First-principles data

crystal & symmetry & case & method & remark & result \\
\hline
AlB2P2As & I-4m2 & (100) surface, 8.6 Å film & HSE12 & - & calculated smallest valence-to-conduction band gap at the same k-point 1.234 eV \\
ordered SnCd0.5Hg0.5S2 & P2/m, no. 10 & - & r2SCAN & - & density of states N(E) averaged over approximately E_F ± 0.4 eV 0.185 states/eV per atom \\
ordered MoSe1.5Te0.5 & Pm, no. 6 & neutral selenium-site vacancy (V_Se) (site 1 of 3), 24-atom simulation cell, with respect to the elemental phases & LDA & doubtful: it includes the strain energy of another functional's geometry & defect formation energy 3.38 eV \\
Cs3PdH5 & P4/mbm, no. 127 & neutral cesium-site vacancy (V_Cs) (10-fold site), periodic cell with 36 atoms & HSE06 & - & calculated maximum gap around the Fermi energy 3.209 eV; calculated E_LUMO − E_HOMO 0.000 eV; largest local spin magnetic moment μ_spin 0.329 Bohr magnetons \\